Calculated properties

molybdenum zirconium nitride (MoZrN2) in P-6m2
functional: GGA-PBEsol
formation enthalpy: -1.3 eV per atom

HfGeO4 in P-4m2
functional: GGA-PBE
formation enthalpy: -2.3 eV per atom

intermetallic Mg2PrCu9 in P6_3/mmc
functional: MACE-MPA-0 (machine-learned potential)
formation enthalpy: -0.2 eV per atom

strontium calcium zirconium oxide (SrCaZr2O6) in Fm-3m
functional: AM05
remark: doubtful: it includes the strain energy of another functional's geometry
formation enthalpy: -3.3 eV per atom

Na3PO4 in I-42m
functional: GGA-PBE
formation enthalpy: -2.1 eV per atom
expt.: Na3PO4 (P-421c): formation enthalpy = -460 kcal/mol, or -2.49 eV/atom (298 K)

silver chromium manganese oxide (Ag2CrMn3O8) in R-3m
functional: PBE+U
formation enthalpy: -1.6 eV per atom

Ge7S3Se4 in R3m, R3m site ordering, fraction of unlike pairs = 43%
functional: GGA-PBE
formation enthalpy: -0.3 eV per atom

calcium nitride (Ca2N) in R-3m
functional: GGA-PBE
formation enthalpy: -0.8 eV per atom

PbGeO2 in P4/nmm
functional: MACE-MPA-0 (machine-learned potential)
remark: doubtful: it includes the strain energy of another functional's geometry
formation enthalpy: -1.1 eV per atom

VSiC2 in P3m1
functional: DFT-LDA
remark: doubtful: it includes the strain energy of another functional's geometry
formation enthalpy: 0.1 eV per atom

Ag2Ga2SSe3 in P3m1
functional: PBE+D3(BJ)
formation enthalpy: -0.1 eV per atom

PbSi3C2Ge2 in P3m1
functional: GGA-PBE
formation enthalpy: 0.2 eV per atom